r2SCAN+rVV10 run on zinc telluride, Pdᵢ defect finished: r_min(Pd–Zn), charge state q = +1 = 2.61 Å